Compound & Symmetry & System & Method & Remark & Result \\
\hline
Bi3AsSe3 & P21/m & (010) surface, 10.5 Å film & HSE12s & - & valence band maximum below the vacuum level 5.02 eV \\
MoS6WZr & - & neutral S-site vacancy (V_S) (next to 1 Mo and 2 Zr) in a sheet, 27-atom cell & DFT-r2SCAN & - & vacuum work function 5.73 eV \\
CGaTi2 (11-20) surface & R3m, no. 160 & 4.6 Å film & r²SCAN+SOC & - & vacuum work function 3.52 eV \\
Ca3Cu2P4Zn2 & P-3m1, no. 164 & neutral P-site vacancy (V_P) (3-fold site), 33-atom cell & DFT-r2SCAN & - & mean outward displacement of first-shell atoms from the defect site 0.029 Å; maximum host-atom displacement 0.049 Å \\
SrNi2Ge & P63/mmc & neutral Sr vacancy, 32-atom cell, from the pure elements & DFT-PBEsol & - & formation enthalpy 2.89 eV \\
Ca3CrN3 & Cmcm, no. 63 & neutral Ca-site vacancy (V_Ca) (site 1 of 2), 28-atom cell & HISS & - & net magnetic moment of the simulation cell (spin only) 2 Bohr magnetons \\
MnRu2As & Fm-3m & - & PBEsol+DMFT & - & largest screened d-shell local moment in the paramagnetic phase 3.497 Bohr magnetons; max. instantaneous d moment 3.665 Bohr magnetons \\
Ag2Pd3Pt & - & (001) film, about 8 Å thick (on the ordered crystal's own axes), with Cd for the outermost Ag & DFT-r2SCAN & - & vacuum work function 4.40 eV \\
Cu8Pd & I4/mmm, no. 139 & - & DFT-HSE06 & - & electronic DOS in a window of about ±0.2 eV centered on the Fermi energy 0.217 states/eV per atom \\
germanium(II) telluride & - & neutral Ge on the Te site (Ge_Te) in a sheet, 32-atom cell & DFT (LDA) & - & calculated largest eigenvalue gap in the neighborhood of the Fermi level 0.839 eV; calculated electronic gap between occupied and empty levels 0.839 eV \\
As2FeZr & P4/nmm, no. 129 & neutral Zr on the Fe site (Zr_Fe), 32-atom cell & DFT-PBEsol & - & electronic DOS in a window of about ±0.4 eV centered on the Fermi energy 0.667 states/eV per atom \\
Ni3Si2Zn & P6/mmm, no. 191 & - & DFT-HSE06 & - & electronic DOS in a window of about ±0.4 eV centered on the Fermi energy 0.320 states/eV per atom \\
C2Co6GaMg & Fm-3m, no. 225 & neutral C-site vacancy (V_C), 40-atom cell & DFT-r2SCAN & - & electronic DOS in a window of about ±0.4 eV centered on the Fermi energy 0.609 states/eV per atom; spin polarisation in the vicinity of the Fermi level -21.79 %; net magnetic moment of the simulation cell (spin only) 25.09 Bohr magnetons; maximum spin magnetic moment on a single atom 1.607 Bohr magnetons \\
GeOs & P2_13, no. 198 & - & DFT-HSE06 & - & lattice parameter along the a axis 4.887 Å; ρ 14.96 g/cm³; nearest-neighbor distance averaged over all atoms 2.431 Å; mean nearest-neighbour (NN) distance of germanium for a coordination number of 4 2.464 Å \\
InO4Pd2 & I4_1/a, no. 88 & neutral Pd-site vacancy (V_Pd), 28-atom cell & r²SCAN+SOC & - & electronic DOS in a window of about ±0.4 eV centered on the Fermi energy 0.593 states/eV per atom \\
CdInLiSe3 & Cm, no. 8 & Cl-for-Se substitution (Cl_Se) (next to 1 Cd, 2 In and 1 Li), 1 in 18 & r²SCAN+D3(BJ) & doubtful & ΔE_sub 0.52 eV \\